First-principles data

| Crystal | Case | Functional | Remark | Result |
|---|---|---|---|---|
| the aqueous equilibrium [Cu(H2O)4]⁺ + SO4²⁻ ⇌ [Cu(SO4)(H2O)3]⁻ + H2O | ligand, in any protonation state: sulfate | r2SCAN-D4/SMD//B3LYP-D4 with no outer waters | the same calculation in ωB97M-V/SMD missed its lab check; the method's mean absolute error on like measurements is 8.8 log units | log10 of the binding constant at 25 °C 9.1 |
| Ni(H2PO4)(H2O)5+ + H2PO4- = Ni(H2PO4)2(H2O)4 + H2O (aqueous) | ligand, in any protonation state: phosphate | ωB97M-V/SMD//B3LYP-D4 with 12 explicit outer waters | this method missed its lab check; the method's mean absolute error on like measurements is 1.8 log units | log10 of the binding constant at 25 °C -0.1; standard Gibbs energy of reaction at 25 °C 0.6 kJ/mol |
| formation of [Ga(C6H5O3)(H2O)4]²⁺ and 2 H2O from [Ga(H2O)6]³⁺ and C6H5O3⁻ in aqueous solution | ligand, in any protonation state: maltolate | PBE0-D3(BJ)/SMD//B3LYP-D4 with 12 explicit outer waters | the same calculation in ωB97M-V/SMD missed its lab check; the method's mean absolute error on like measurements is 2.2 log units | log10 of the binding constant at 25 °C 14.9 |
| aqueous equilibrium [Ce(H2O)9]⁴⁺ + H3SiO4⁻ ⇌ [Ce(H3SiO4)(H2O)7]³⁺ + 2 H2O | ligand, in any protonation state: silicate | PBE0-D3(BJ)/SMD//B3LYP-D4 with no outer waters | the same calculation in ωB97M-V/SMD missed its lab check; the method's mean absolute error on like measurements is 8.8 log units | log10 of the binding constant at 25 °C 26.8 |
| formation of [In(C3H6NO3)(H2O)4]²⁺ and 2 H2O from [In(H2O)6]³⁺ and C3H6NO3⁻ in aqueous solution | ligand, in any protonation state: L-serinate | PBE0-D3(BJ)/SMD//B3LYP-D4 with 12 explicit outer waters | the same calculation in ωB97M-V/SMD missed its lab check; the method's mean absolute error on like measurements is 2.2 log units | log10 of the binding constant at 25 °C 13.7 |
| anation of [Mn(H2O)6]³⁺ by HO2⁻ in aqueous medium to yield [Mn(HO2)(H2O)5]²⁺ and H2O | ligand, in any protonation state: peroxide | r2SCAN-D4/SMD//B3LYP-D4 with no outer waters | the same calculation in ωB97M-V/SMD missed its lab check; the method's mean absolute error on like measurements is 8.8 log units; spin-contaminated | log10 of the binding constant at 25 °C 36.7 |
| formation of [Co(C2H6O7P2)(H2O)4]⁺ from [Co(H2O)6]³⁺ and C2H6O7P2²⁻ in aqueous solution with release of 2 H2O | ligand, in any protonation state: 1-hydroxyethane-1,1-diphosphonate | ωB97M-V/SMD//B3LYP-D4 with 12 explicit outer waters | this method missed its lab check; the method's mean absolute error on like measurements is 1.8 log units | log10 of the binding constant at 25 °C 7.3; standard Gibbs energy of reaction at 25 °C -41.8 kJ/mol |
| Ag(H2O)5+ + C2H2N3- = Ag(C2H2N3)(H2O) + 4 H2O (in aqueous solution) | ligand, in any protonation state: 1,2,4-triazole | PBE0-D3(BJ)/SMD//B3LYP-D4 with no outer waters | the same calculation in ωB97M-V/SMD missed its lab check; the method's mean absolute error on like measurements is 8.8 log units; a structure keeps a stray imaginary mode | log10 of the binding constant at 25 °C 13.3 |
| [Ga(H2O)6]³⁺(aq) + SO3²⁻(aq) ⇌ [Ga(SO3)(H2O)5]⁺(aq) + H2O | ligand, in any protonation state: sulfite | ωB97M-V/SMD//B3LYP-D4 with 12 explicit outer waters plus a DLPNO-CCSD(T) correction found without them | the same calculation in ωB97M-V/SMD missed its lab check; the method's mean absolute error on like measurements is 2.3 log units | log10 of the binding constant at 25 °C 10.4 |
| formation of [Ga(C2O4)(H2O)4]⁺ from [Ga(H2O)6]³⁺ and C2O4²⁻ in aqueous solution with release of 2 H2O | ligand, in any protonation state: oxalate | LC-ωPBE-D3(BJ)/SMD//B3LYP-D4 with no outer waters | the same calculation in ωB97M-V/SMD missed its lab check; the method's mean absolute error on like measurements is 8.8 log units | log10 of the binding constant at 25 °C 24.7 |
| the aqueous equilibrium [Ag(H2O)5]⁺ + C3H3N2⁻ ⇌ [Ag(C3H4N2)(OH)] + 4 H2O | ligand, in any protonation state: imidazole | ωB97M-V/C-PCM//B3LYP-D4 with no outer waters | the same calculation in ωB97M-V/SMD missed its lab check; a structure keeps a stray imaginary mode | log10 of the binding constant at 25 °C 13.4 |
| the aqueous equilibrium [TiF6]²⁻ + F⁻ ⇌ [TiF7]³⁻ | - | PBE0-D3(BJ)/SMD//B3LYP-D4 with no outer waters | the same calculation in ωB97M-V/SMD missed its lab check; the method's mean absolute error on like measurements is 8.8 log units | log10 of the binding constant at 25 °C -18.9 |